Calculated properties

* Bi$_2$Te$_2$S (P2$_1$/m): r²SCAN+rVV10 6s orbital population per Bi atom (occupied states) 2.0, mean energy of the filled bismuth 6s states measured from the valence band edge -10.65 eV, 6p orbital population per Bi atom (occupied states) 2.5, 5s orbital population per Te atom (occupied states) 1.9, mean energy of the filled tellurium 5s states measured from the valence band edge -10.50 eV, 5p orbital population per Te atom (occupied states) 4.4
* NiAu$_{14}$In (Amm2): DFT (r2SCAN) ħω_p 5.64 eV, square root of the mean-square Fermi velocity 8.13 ×10⁵ m/s, ρ$_{0λ}$ product 13.9 ×10⁻¹⁶ Ω m², minimum plasma frequency 5.14 eV, max. plasma freq. 6.15 eV, resistivity–mean free path product along the best axis 12.5 ×10⁻¹⁶ Ω m²
* Tl3LaEr2Te6 (C2/m): r²SCAN+rVV10 shifted to the HSE06 gap (remark: 4f levels left out) computed absorption onset relative to the band gap 1.26 eV, optical absorption edge at 10 μm⁻¹ (direct transitions only) 2.87 eV, α$_{dir}$(589 nm) 0.050 per μm, ideal solar cell efficiency for a 0.5 μm thick absorber with direct absorption only 6.2 %
* Ga$_2$HfCl$_6$ (P$\bar{3}$1m): r²SCAN+rVV10 m$_e$* in the ab plane 4.6 mₑ, electron effective mass along the c axis 9.3 mₑ
* BaCuScSe$_3$ (P2$_1$/m): r²SCAN+rVV10 shifted to the HSE06 gap computed absorption onset relative to the band gap 0.85 eV, optical absorption edge at 10 μm⁻¹ (direct transitions only) 2.77 eV, α$_{dir}$(589 nm) 1.1 per μm, ideal solar cell efficiency for a 0.5 μm thick absorber with direct absorption only 14.4 %
* SrFe$_3$O(PO$_4$)$_3$ (P2$_1$/m): r²SCAN+U Weiss temperature -345 K
* TiV$_4$Fe$_5$ (P4/mmm): DFT (r2SCAN) unscreened intraband plasma energy 4.61 eV, lowest unscreened intraband plasma energy over electric-field directions 4.33 eV, lowest-energy plasmon 15.91 eV, solar absorptance α$_s$ (opaque) 42 %, daylight transmittance of a 10 nm film 25 %, hyperbolic bandwidth 0.00 eV
* CrMnCoSi (F$\bar{4}$3m): DFT (r2SCAN) reflectance at 450 nm 57 %, reflectance at 550 nm 54 %, reflectance at 633 nm 49 %, reflectance at 650 nm 50 %
* NiCm$_6$Si$_2$S$_{14}$ (P3): DFT (r2SCAN) net magnetisation 0.00 μB per formula unit
* Pd$_2$AuSb (P4/mmm): hybrid DFT (HSE06) computed electronic band gap 0.00 eV
* Ag$_2$HgCl$_2$F$_2$ (C2/m): DFT (r2SCAN) enthalpy of formation -1.01 eV/atom
* PtCuGa4 (P4/mmm): DFT (r2SCAN) 5d orbital population per Pt atom (occupied states) 8.9, centre of gravity of the occupied Pt 5d states with respect to the Fermi energy -4.08 eV, 3d orbital population per Cu atom (occupied states) 9.6, centre of gravity of the occupied Cu 3d states with respect to the Fermi energy -3.85 eV, 4s orbital population per Ga atom (occupied states) 1.1, centre of gravity of the occupied Ga 4s states with respect to the Fermi energy -6.58 eV
* Pd4Cu3Zn (I4/mmm): DFT (r2SCAN) real part of the dielectric function at 633 nm -8.3, imaginary dielectric function ε$_2$(633 nm) 21
* LaGaF$_6$ (Fm$\bar{3}$m): DFT (r2SCAN) pressure coefficient of the band gap dE_g/dP 113 meV/GPa, computed band-gap deformation potential dE_g/d ln V -9.57 eV, computed slope of the minimum direct gap vs. ln(V/V$_0$) -9.57 eV, bulk modulus (K) 84.7 GPa
* Ba₂FeMoO₆ (barium iron molybdate) (Immm, no. 71): r²SCAN+U enthalpy of formation -2.55 eV/atom
* CdThF6 (Fm-3m): r²SCAN shifted to the HSE06 gap long-wavelength refractive index 1.40, ε$_∞$ 1.95, n at 589 nm 1.40, Abbe number V$_d$ 78, optical absorption edge at 1 μm⁻¹ (direct transitions only) 8.24 eV, computed absorption onset relative to the band gap 0.76 eV